Simulation summary

Task: estimate the LAK result for RuNiSi4 (P4/mmm) (remark: doubtful: it includes the strain energy of another functional's geometry).
Answer: formation energy referenced to the Fm-3m phases of NiSi2 and RuSi2 -62.99 meV atom⁻¹